Task: estimate the HSE06 ΔSCF on r²SCAN geometries result for a Ga atom (neighbours O at 1.79, 1.83 and 1.89 Å; H at 1.58 Å; nearest metal Zn at 2.90 Å; 1.58 Å from the defect) at interstitial H (charge -1; as H on metal; nearest metals Ga at 1.6 Å, Zn at 2.0 Å, Ga at 2.7 Å, Ga at 2.8 Å and Zn at 3.0 Å) in amorphous InGaZnO4 (cooled at 3 K/ps) (remark: not checked against measurements; a learned potential made the glass; usually not the lowest form at this charge; without the cell's charged background, about 0.2 eV higher per unit of positive charge).
Answer: Ga 2p binding energy relative to the average for gallium in the defect-free film -0.20 eV